First-principles data

| formula | method | remark | 0 K thermochemical threshold energy [eV] |
|---|---|---|---|
| gas-phase dissociative electron attachment e⁻ + Te(OMe) → Te + OCH3⁻ | CCSD(T)//ωB97X-D3(BJ) | not checked against measurements | 0.60 |